Formula; Symmetry; Functional; Result
Pt; Fm-3m; r²SCAN+D3; local spin moment on Pt 0.00 Bohr magnetons
L10 titanium aluminide; -; r2SCAN meta-GGA; local spin moment on Ti 0.40 Bohr magnetons